First-principles data

According to DFT (r2SCAN), MgMoN2 (P63/mmc) has an elongation of the equilibrium shape of 1, a flatness of the equilibrium shape of 1.01, a share of the equilibrium shape on its main form of face of 37 %, a mean surface energy of the equilibrium shape of 2.70 J/m², a formation energy of a 5 nm particle of -0.861 eV per atom and a sphericity of the equilibrium shape of 0.954.